Q: What does LAK ΔSCF on r2SCAN geometries give for a low-density amorphous structure of InGaZnO4 at 5.53 grams per cubic centimetre (non-defective cell, melt-quench realization 6) (remark: such values missed their lab check; a learned potential made the glass)?
A: The avg. O 1s − In 3d BE separation shift (sample minus In2O3 crystal) is 0.25 eV, the change in the average O 1s − Ga 2p binding energy difference relative to crystalline β-Ga2O3 is -0.14 eV and the avg. O 1s − Zn 2p BE separation shift (sample minus ZnO crystal) is -0.09 eV.

Task: estimate the r2SCAN ΔSCF result for non-crystalline In–Ga–Zn oxide with [In]:[Ga]:[Zn] = 4:1:1 (without defects) (remark: such values missed their lab check; a learned potential made the glass).
Answer: change in the mean binding-energy difference O 1s less In 3d (relative to crystalline In2O3, highest of 4 quenched samples) 0.13 eV, 1σ dispersion over 4 quenched configurations of the change in the site-averaged BE difference, O 1s minus In 3d 0.09 eV, change in the mean binding-energy difference O 1s less Zn 2p (relative to crystalline ZnO, mean over 4 quenched samples) -0.56 eV, change in the mean binding-energy difference O 1s less Zn 2p (relative to crystalline ZnO, lowest of 4 quenched samples) -0.69 eV, change in the mean binding-energy difference O 1s less Zn 2p (relative to crystalline ZnO, highest of 4 quenched samples) -0.48 eV and 1σ dispersion over 4 quenched configurations of the change in the site-averaged BE difference, O 1s minus Zn 2p 0.1 eV

Q: What does HSE06 ΔSCF on r2SCAN geometries give for non-crystalline In–Ga–Zn oxide with [In]:[Ga]:[Zn] = 2:2:1 (non-defective cell, melt-quench realization 4) (remark: such values missed their lab check; a learned potential made the glass)?
A: The avg. O 1s − In 3d BE separation shift (sample minus In2O3 crystal) is 0.09 eV, the change in the average O 1s − Ga 2p binding energy difference relative to crystalline β-Ga2O3 is -0.24 eV and the avg. O 1s − Zn 2p BE separation shift (sample minus ZnO crystal) is -0.32 eV.

Q: What does LAK ΔSCF on r2SCAN geometries give for non-crystalline In–Ga–Zn oxide with [In]:[Ga]:[Zn] = 1:3:6 (non-defective cell, melt-quench realization 2) (remark: such values missed their lab check; a learned potential made the glass)?
A: The avg. O 1s − In 3d BE separation shift (sample minus In2O3 crystal) is 0.20 eV, the change in the average O 1s − Ga 2p binding energy difference relative to crystalline β-Ga2O3 is -0.13 eV and the avg. O 1s − Zn 2p BE separation shift (sample minus ZnO crystal) is -0.26 eV.

Q: What does r2SCAN ΔSCF give for amorphous In-Ga-O with In:Ga = 1:1 (non-defective cell, melt-quench realization 4) (remark: such values missed their lab check; a learned potential made the glass)?
A: The avg. O 1s − In 3d BE separation shift (sample minus In2O3 crystal) is 0.10 eV and the change in the average O 1s − Ga 2p binding energy difference relative to crystalline β-Ga2O3 is -0.27 eV.

Q: What does r2SCAN ΔSCF give for non-crystalline In–Ga–Zn oxide with [In]:[Ga]:[Zn] = 3:2:1 (non-defective cell, melt-quench realization 2) (remark: such values missed their lab check; a learned potential made the glass)?
A: The avg. O 1s − In 3d BE separation shift (sample minus In2O3 crystal) is 0.01 eV, the change in the average O 1s − Ga 2p binding energy difference relative to crystalline β-Ga2O3 is -0.33 eV and the avg. O 1s − Zn 2p BE separation shift (sample minus ZnO crystal) is -0.39 eV.

Q: What does LAK ΔSCF on r2SCAN geometries give for amorphous In-Zn-O with In:Zn = 1:3 (non-defective cell, melt-quench realization 3) (remark: such values missed their lab check; a learned potential made the glass)?
A: The avg. O 1s − In 3d BE separation shift (sample minus In2O3 crystal) is 0.00 eV and the avg. O 1s − Zn 2p BE separation shift (sample minus ZnO crystal) is -0.49 eV.

Q: What does r2SCAN ΔSCF give for amorphous In-Ga-Zn oxide (In:Ga:Zn = 10:1:1) (defect-free, quenched sample 4) (remark: such values missed their lab check; a learned potential made the glass)?
A: The avg. O 1s − In 3d BE separation shift (sample minus In2O3 crystal) is -0.16 eV, the change in the average O 1s − Ga 2p binding energy difference relative to crystalline β-Ga2O3 is -0.40 eV and the avg. O 1s − Zn 2p BE separation shift (sample minus ZnO crystal) is -0.61 eV.

Task: estimate the r2SCAN ΔSCF result for amorphous In-Ga-Zn oxide (In:Ga:Zn = 5:1:6) (defect-free) (remark: such values missed their lab check; a learned potential made the glass).
Answer: change in the mean binding-energy difference O 1s less In 3d (relative to crystalline In2O3, highest of 4 quenched samples) 0.01 eV, 1σ dispersion over 4 quenched configurations of the change in the site-averaged BE difference, O 1s minus In 3d 0.03 eV, change in the mean binding-energy difference O 1s less Zn 2p (relative to crystalline ZnO, mean over 4 quenched samples) -0.46 eV, change in the mean binding-energy difference O 1s less Zn 2p (relative to crystalline ZnO, lowest of 4 quenched samples) -0.50 eV, change in the mean binding-energy difference O 1s less Zn 2p (relative to crystalline ZnO, highest of 4 quenched samples) -0.36 eV and 1σ dispersion over 4 quenched configurations of the change in the site-averaged BE difference, O 1s minus Zn 2p 0.07 eV

Q: What does HSE06 ΔSCF on r2SCAN geometries give for non-crystalline In–Ga–Zn oxide with [In]:[Ga]:[Zn] = 3:1:2 (non-defective cell, melt-quench realization 7) (remark: such values missed their lab check; a learned potential made the glass)?
A: The avg. O 1s − In 3d BE separation shift (sample minus In2O3 crystal) is -0.03 eV, the change in the average O 1s − Ga 2p binding energy difference relative to crystalline β-Ga2O3 is -0.46 eV and the avg. O 1s − Zn 2p BE separation shift (sample minus ZnO crystal) is -0.39 eV.

Task: estimate the r2SCAN ΔSCF result for amorphous In-Ga-Zn oxide (In:Ga:Zn = 1:1:4) (defect-free, quenched sample 3) (remark: such values missed their lab check; a learned potential made the glass).
Answer: avg. O 1s − In 3d BE separation shift (sample minus In2O3 crystal) 0.19 eV, change in the average O 1s − Ga 2p binding energy difference relative to crystalline β-Ga2O3 -0.17 eV and avg. O 1s − Zn 2p BE separation shift (sample minus ZnO crystal) -0.15 eV

Q: What does LAK ΔSCF on r2SCAN geometries give for amorphous In-Ga-O with In:Ga = 1:2 (non-defective cell, melt-quench realization 2) (remark: such values missed their lab check; a learned potential made the glass)?
A: The avg. O 1s − In 3d BE separation shift (sample minus In2O3 crystal) is 0.21 eV and the change in the average O 1s − Ga 2p binding energy difference relative to crystalline β-Ga2O3 is -0.26 eV.